Calculated properties

Crystal	System	Method	Remark	Result
the reaction Rh(CH3NC(CH3)NCH2)(CO)2* → Rh(CO)2* + CH3NC(CH3)NCH2* on Al/Rh-terminated RhAl(110)	-	harmonic transition-state theory on optB88-vdW//rev-vdW-DF2	the same calculation in rev-vdW-DF2 missed its lab check on barriers	log10 of the forward rate constant in s⁻¹ at 200 °C 10.3; log10 of the forward rate constant in s⁻¹ at 300 °C 10.7; log10 of the forward rate constant in s⁻¹ at 400 °C 11.0; base-10 logarithm of the per-site reverse rate constant in s⁻¹ at 300 °C and unit coverages 4.2
the reaction SiH3F* → SiH3* + F* on Si-terminated IrSi(011) (axes b < a < c)	-	harmonic transition-state theory on r2SCAN+rVV10//rev-vdW-DF2	the same calculation in rev-vdW-DF2 missed its lab check on barriers; it probably has a faster way to split	log10 of the forward rate constant in s⁻¹ at 200 °C 8.0; log10 of the forward rate constant in s⁻¹ at 300 °C 8.7; log10 of the forward rate constant in s⁻¹ at 400 °C 9.2; base-10 logarithm of the per-site reverse rate constant in s⁻¹ at 300 °C and unit coverages -7.1; log10 of the reaction probability per incident gas molecule at 300 °C -3.2
reaction Mo((CH3)3CNH)(NH2)* → Mo((CH3)3CN)(NH2)* + H* on Mo/N-terminated β-Mo2N(001)	-	harmonic transition-state theory on rev-vdW-DF2	this method missed its lab check on barriers; the program warned about an electronic state; the barrier may be too low, as DFT didn't follow the whole path	log10 of the forward rate constant in s⁻¹ at 200 °C 5.7; log10 of the forward rate constant in s⁻¹ at 300 °C 7.0; log10 of the forward rate constant in s⁻¹ at 400 °C 8.0; base-10 logarithm of the per-site reverse rate constant in s⁻¹ at 300 °C and unit coverages 0.3
surface reaction Al(CH3CH(CH3)O)Cl(ads) → Al(CH3CH(CH3)O)(ads) + Cl(ads) on Al3Ti(110) with Al termination	-	harmonic transition-state theory on optB88-vdW//rev-vdW-DF2	the same calculation in rev-vdW-DF2 missed its lab check on barriers	log10 of the forward rate constant in s⁻¹ at 200 °C 3.2; log10 of the forward rate constant in s⁻¹ at 300 °C 4.8; log10 of the forward rate constant in s⁻¹ at 400 °C 6.0; base-10 logarithm of the per-site reverse rate constant in s⁻¹ at 300 °C and unit coverages 12.0
bromine-assisted abstraction SiH4* + Br* → SiH3* + HBr* on Mo(110) precovered with 6.2 Br per nm²	1.12 nm² cell	harmonic transition-state theory on RPBE//rev-vdW-DF2	an adsorbed state may be short-lived; it may split as it lands; the barrier may be too high, as the path starts above the reactants' lowest state; only an estimate, as no saddle converged; further bonds break past the saddle	log10(kf/s⁻¹) at 200 °C, per site at unit coverages -7.4; log10(kf/s⁻¹) at 300 °C, per site at unit coverages -3.5; log10(kf/s⁻¹) at 400 °C, per site at unit coverages -0.7
CH3CH2CH3* → CH3CH2CH2* + H* on the Al-terminated θ-CuAl2(001) surface	-	harmonic transition-state theory on rev-vdW-DF2	this method missed its lab check on barriers	log10 of the forward rate constant in s⁻¹ at 200 °C -1.6; log10 of the forward rate constant in s⁻¹ at 300 °C 0.7; log10 of the forward rate constant in s⁻¹ at 400 °C 2.4; base-10 logarithm of the per-site reverse rate constant in s⁻¹ at 300 °C and unit coverages 3.0; log10 of the reaction probability per incident gas molecule at 300 °C -12.0
elementary step Al(CH3)ClI* + * → AlClI* + CH3* on Al-terminated Al3Ta(110)	-	harmonic transition-state theory on rev-vdW-DF2	this method missed its lab check on barriers; the saddle has no imaginary mode on a rigid slab	log10 of the forward rate constant in s⁻¹ at 200 °C 4.8; log10 of the forward rate constant in s⁻¹ at 300 °C 6.1; log10 of the forward rate constant in s⁻¹ at 400 °C 7.1; base-10 logarithm of the per-site reverse rate constant in s⁻¹ at 300 °C and unit coverages 10.3; log10 of the reaction probability per incident gas molecule at 300 °C 0.0
reaction W(N(CH3)2)2* → W(CH3NCH2)(N(CH3)2)* + H* on Si-terminated tetragonal WSi2(112)	-	harmonic transition-state theory on RPBE//rev-vdW-DF2	-	log10 of the forward rate constant in s⁻¹ at 200 °C 6.8; log10 of the forward rate constant in s⁻¹ at 300 °C 8.0; log10 of the forward rate constant in s⁻¹ at 400 °C 8.9; base-10 logarithm of the per-site reverse rate constant in s⁻¹ at 300 °C and unit coverages 3.3
the reaction COH* → CO* + H* on Ir(111)	-	harmonic transition-state theory on optB88-vdW//rev-vdW-DF2	the same calculation in rev-vdW-DF2 missed its lab check on barriers	log10 of the forward rate constant in s⁻¹ at 200 °C 2.5; log10 of the forward rate constant in s⁻¹ at 300 °C 4.3; log10 of the forward rate constant in s⁻¹ at 400 °C 5.6; base-10 logarithm of the per-site reverse rate constant in s⁻¹ at 300 °C and unit coverages -4.0
the reaction CH2CHCH2O* → CH2CHCHO* + H* on Rh(111)	-	harmonic transition-state theory on rev-vdW-DF2	this method missed its lab check on barriers	log10 of the forward rate constant in s⁻¹ at 200 °C 12.2; log10 of the forward rate constant in s⁻¹ at 300 °C 12.3; log10 of the forward rate constant in s⁻¹ at 400 °C 12.5; base-10 logarithm of the per-site reverse rate constant in s⁻¹ at 300 °C and unit coverages 5.4
dissociation of adsorbed Al(N(CH3)2)(Me-amd) into Al(N(CH3)2)* and Me-amd* on Al/Sc-terminated Al3Sc(111)	Me-amd: N,N'-dimethylacetamidinate	harmonic transition-state theory on RPBE//rev-vdW-DF2	DFT didn't follow the whole path	log10 of the forward rate constant in s⁻¹ at 200 °C -2.5; log10 of the forward rate constant in s⁻¹ at 300 °C -0.1; log10 of the forward rate constant in s⁻¹ at 400 °C 1.5; base-10 logarithm of the per-site reverse rate constant in s⁻¹ at 300 °C and unit coverages 6.8
CH3C(C)O* → CH3CC* + O* on the Al-terminated RuAl(100) surface	-	harmonic transition-state theory on RPBE//rev-vdW-DF2	-	log10 of the forward rate constant in s⁻¹ at 200 °C -2.5; log10 of the forward rate constant in s⁻¹ at 300 °C 0.3; log10 of the forward rate constant in s⁻¹ at 400 °C 2.2; base-10 logarithm of the per-site reverse rate constant in s⁻¹ at 300 °C and unit coverages 1.9
surface step H2O* + I* ⟶ HI* + OH* on CoSi2(111) terminated by Si	-	harmonic transition-state theory on RPBE//rev-vdW-DF2	no saddle, and the path may rise further	log10(kf/s⁻¹) at 200 °C, per site at unit coverages 6.9; log10(kf/s⁻¹) at 300 °C, per site at unit coverages 7.8; log10(kf/s⁻¹) at 400 °C, per site at unit coverages 8.4; base-10 logarithm of the per-site reverse rate constant in s⁻¹ at 300 °C and unit coverages 11.7
formation of cyclo[CH2CH2CH2CHCH]* and H* from cyclo[CH2CH2CH2CH2CH]* on the Si termination of tetragonal MoSi2(112)	-	harmonic transition-state theory on RPBE//rev-vdW-DF2	the barrier may be too low, as DFT didn't follow the whole path	log10 of the forward rate constant in s⁻¹ at 200 °C -4.8; log10 of the forward rate constant in s⁻¹ at 300 °C -1.7; log10 of the forward rate constant in s⁻¹ at 400 °C 0.5; base-10 logarithm of the per-site reverse rate constant in s⁻¹ at 300 °C and unit coverages 1.3
surface step CHCHCHCHCO* + O* → CCHCHCHCO* + OH* on the (0001) face of cobalt	-	harmonic transition-state theory on rev-vdW-DF2	this method missed its lab check on barriers	log10(kf/s⁻¹) at 200 °C, per site at unit coverages 1.8; log10(kf/s⁻¹) at 300 °C, per site at unit coverages 3.8; log10(kf/s⁻¹) at 400 °C, per site at unit coverages 5.3; base-10 logarithm of the per-site reverse rate constant in s⁻¹ at 300 °C and unit coverages 5.3
decomposition of adsorbed Ti(NH3)I2 to adsorbed TiI2 and adsorbed NH3 on N/Ti-terminated TiN(100)	-	harmonic transition-state theory on rev-vdW-DF2	this method missed its lab check on barriers	log10 of the forward rate constant in s⁻¹ at 200 °C 10.6; log10 of the forward rate constant in s⁻¹ at 300 °C 10.9; log10 of the forward rate constant in s⁻¹ at 400 °C 11.1; base-10 logarithm of the per-site reverse rate constant in s⁻¹ at 300 °C and unit coverages 11.3
SiHF2* → SiF2* + H* on the Si-terminated TaSi2(10-12) surface	-	harmonic transition-state theory on RPBE//rev-vdW-DF2	-	log10 of the forward rate constant in s⁻¹ at 200 °C 10.7; log10 of the forward rate constant in s⁻¹ at 300 °C 11.2; log10 of the forward rate constant in s⁻¹ at 400 °C 11.5; base-10 logarithm of the per-site reverse rate constant in s⁻¹ at 300 °C and unit coverages 9.4
surface step CH3C(O)CHC(CH2)O* + O* → CH2C(O)CHC(CH2)O* + OH* on the (10-15) face of ruthenium	-	harmonic transition-state theory on RPBE//rev-vdW-DF2	-	log10(kf/s⁻¹) at 200 °C, per site at unit coverages -4.4; log10(kf/s⁻¹) at 300 °C, per site at unit coverages -1.6; log10(kf/s⁻¹) at 400 °C, per site at unit coverages 0.4; base-10 logarithm of the per-site reverse rate constant in s⁻¹ at 300 °C and unit coverages -1.8
splitting of molecularly adsorbed N2 into 2 N adatoms on Al/Co-terminated CoAl(110)	-	harmonic transition-state theory on rev-vdW-DF2	this method missed its lab check on barriers	log10 of the forward rate constant in s⁻¹ at 200 °C -9.8; log10 of the forward rate constant in s⁻¹ at 300 °C -6.0; log10 of the forward rate constant in s⁻¹ at 400 °C -3.3; base-10 logarithm of the per-site reverse rate constant in s⁻¹ at 300 °C and unit coverages -10.7; log10 of the reaction probability per incident gas molecule at 300 °C -13.8
surface reaction HCN_ads → CH_ads + N_ads on single-crystal Ni(111)	-	harmonic transition-state theory on rev-vdW-DF2	this method missed its lab check on barriers	log10 of the forward rate constant in s⁻¹ at 200 °C 0.0; log10 of the forward rate constant in s⁻¹ at 300 °C 2.2; log10 of the forward rate constant in s⁻¹ at 400 °C 3.8; base-10 logarithm of the per-site reverse rate constant in s⁻¹ at 300 °C and unit coverages 3.0; log10 of the reaction probability per incident gas molecule at 300 °C -0.3
the reaction Al(CH3)I2* → Al(CH3)I* + I* on Cu(111)	-	harmonic transition-state theory on RPBE//rev-vdW-DF2	-	log10 of the forward rate constant in s⁻¹ at 200 °C 12.0; log10 of the forward rate constant in s⁻¹ at 300 °C 12.0; log10 of the forward rate constant in s⁻¹ at 400 °C 12.1; log10 of the reaction probability per incident gas molecule at 300 °C 0.0
reaction Al(C2H5)(dmap)* → Al(dmap)* + C2H5* on Al/Ni-terminated NiAl(110)	dmap: 1-dimethylamino-2-propoxide	harmonic transition-state theory on RPBE//rev-vdW-DF2	-	log10 of the forward rate constant in s⁻¹ at 200 °C 0.1; log10 of the forward rate constant in s⁻¹ at 300 °C 2.3; log10 of the forward rate constant in s⁻¹ at 400 °C 3.8; base-10 logarithm of the per-site reverse rate constant in s⁻¹ at 300 °C and unit coverages 5.3
reaction Al(CH3CH(CH3)O)(N(CH3)2)2* → Al(CH3CH(CH3)O)(N(CH3)2)* + N(CH3)2* on Al-terminated γ-TiAl(110)	-	harmonic transition-state theory on r2SCAN+rVV10//rev-vdW-DF2	the same calculation in rev-vdW-DF2 missed its lab check on barriers; the slab's lower magnetic state isn't used	log10 of the forward rate constant in s⁻¹ at 200 °C 6.2; log10 of the forward rate constant in s⁻¹ at 300 °C 7.6; log10 of the forward rate constant in s⁻¹ at 400 °C 8.6; base-10 logarithm of the per-site reverse rate constant in s⁻¹ at 300 °C and unit coverages 8.1; log10 of the reaction probability per incident gas molecule at 300 °C 0.0
SiH2I* → SiHI* + H* on the Si/Ti-terminated C54-TiSi2(131) surface (lattice parameters a < b < c)	-	harmonic transition-state theory on r2SCAN+rVV10//rev-vdW-DF2	the same calculation in rev-vdW-DF2 missed its lab check on barriers; the barrier may be too low, as DFT didn't follow the whole path	log10 of the forward rate constant in s⁻¹ at 200 °C 8.6; log10 of the forward rate constant in s⁻¹ at 300 °C 9.4; log10 of the forward rate constant in s⁻¹ at 400 °C 9.9; base-10 logarithm of the per-site reverse rate constant in s⁻¹ at 300 °C and unit coverages 6.3